Computed values

aqueous cleavage of the Si-O bond of Si(CH2NH2)(OH)2-OSiH3 (a cluster model of a low-k film or a silane's monolayer) by water (helped by H3PO4), 3 additional explicit water molecules, 1 M etchant, associative mechanism by B3LYP-D4/C-PCM (remark: this method missed its lab check) → Gibbs energy rise at 25 °C (between the two points that set ωB97M-V's barrier) 73.5 kJ/mol
aqueous cleavage of the Si-O bond of SiF2-O in the ring SiF2O(SiH2O)3 (a cluster model of SiO2) by water (helped by H3PO4), 3 additional explicit water molecules, 1 M etchant, associative mechanism by B3LYP-D4/C-PCM (remark: this method missed its lab check) → Gibbs energy rise at 25 °C (between the two points that set ωB97M-V's barrier) 51.1 kJ/mol
Si–N bond cleavage by aqueous OH⁻ in the silicon nitride cluster model Si(NH2)3-NHSiF3, 3 additional explicit water molecules, 1 M etchant, associative mechanism by B3LYP-D4/C-PCM (remark: this method missed its lab check; ωB97M-V's Si-N barriers are far below those from measured etch rates) → Gibbs energy rise at 25 °C (between the two points that set ωB97M-V's barrier) 74.7 kJ/mol
reaction of aqueous HF with Ga(OH)2(H2O)-OZn(OH)(H2O)2 (a model cluster for oxides of In, Ga, Zn or Sn, including IGZO and ITO) that breaks the Ga-O bond, 3 additional explicit waters, etchant concentration 1 mol/L, via initial coordination of the entering group to the metal by B3LYP-D4/C-PCM (remark: this method missed its lab check; the metal has fewer neighbors than in many solids, so may react far more easily than its film; the metal may hold too few waters; ωB97M-V's barriers on metals are below measured ones; forms with a further bridge, which can be much lower, were left out) → Gibbs energy rise at 25 °C (between the two points that set ωB97M-V's barrier) 32.7 kJ/mol
aqueous cleavage of the Si-H bond of Si(OH)-H on an edge of a ten-atom cage cut from silicon and capped with H, as on a (100) face (a cluster model of silicon) by F⁻, 3 additional explicit water molecules, 1 M etchant, associative mechanism by B3LYP-D4/C-PCM (remark: this method missed its lab check) → Gibbs energy rise at 25 °C (between the two points that set ωB97M-V's barrier) 98.0 kJ/mol
aqueous-phase Si–F scission of Si(OH)3-F by the OH⁻ ion, 3 additional explicit water molecules, 1 M etchant, associative mechanism by B3LYP-D4/C-PCM (remark: this method missed its lab check) → Gibbs energy rise at 25 °C (between the two points that set ωB97M-V's barrier) 63.9 kJ/mol
attack of NH3(aq) that breaks the Si–N bond of Si(NHSiH3)2(OH)-NHSiH3 (a cluster representing silicon nitride), 3 additional explicit water molecules, 1 M etchant, associative mechanism by B3LYP-D4/C-PCM (remark: this method missed its lab check; ωB97M-V's Si-N barriers are far below those from measured etch rates) → Gibbs energy rise at 25 °C (between the two points that set ωB97M-V's barrier) 92.9 kJ/mol
aqueous-phase, H2PO4⁻-mediated Si–N hydrolysis of the SiN_x cluster model Si(NHSiH3)2F-NHSiH3, 3 additional explicit water molecules, 1 M etchant, associative mechanism by B3LYP-D4/C-PCM (remark: this method missed its lab check; ωB97M-V's Si-N barriers are far below those from measured etch rates) → Gibbs energy rise at 25 °C (between the two points that set ωB97M-V's barrier) 48.7 kJ/mol
aqueous wet-etch step in which HF breaks the Si-Br bond of Si(SiH3)3-Br (a cluster model for silicon previously etched with a halogen), no further explicit waters, etchant at 1 mol/L, direct path with no adduct by B3LYP-D4/C-PCM (remark: this method missed its lab check) → Gibbs energy rise at 25 °C (between the two points that set ωB97M-V's barrier) 149.0 kJ/mol
wet-etch step in which aqueous OH⁻ breaks the In-N bond of the InN cluster model In(OH)2(H2O)-NHIn(OH)2(H2O), hydrolysis in 1 M etchant with 3 extra explicit solvent waters by B3LYP-D4/C-PCM (remark: this method missed its lab check; the metal has fewer neighbors than in many solids, so may react far more easily than its film; the metal may hold too few waters; ωB97M-V's barriers on metals are below measured ones; forms with a further bridge, which can be much lower, were left out) → Gibbs energy rise at 25 °C (between the two points that set ωB97M-V's barrier) 57.0 kJ/mol
aqueous cleavage of the Ge-N bond of Ge(OH)3-NHGeH3 (a cluster model of germanium oxynitride) by HF2⁻, 3 additional explicit water molecules, 1 M etchant, associative mechanism by B3LYP-D4/C-PCM (remark: this method missed its lab check) → Gibbs energy rise at 25 °C (between the two points that set ωB97M-V's barrier) 39.0 kJ/mol
Zn-O bond cleavage in Zn(OH)(H2O)2-OGa(OH)2(H2O) (a cluster model for In, Ga, Zn or Sn oxides such as IGZO or ITO) by aqueous HCl, via initial addition of the incoming ligand to the metal, 1 M etchant as a preformed complex, 3 added explicit waters by B3LYP-D4/C-PCM (remark: this method missed its lab check; the metal has fewer neighbors than in many solids, so may react far more easily than its film; the metal may hold too few waters; ωB97M-V's barriers on metals are below measured ones; forms with a further bridge, which can be much lower, were left out) → Gibbs energy rise at 25 °C (between the two points that set ωB97M-V's barrier) 33.5 kJ/mol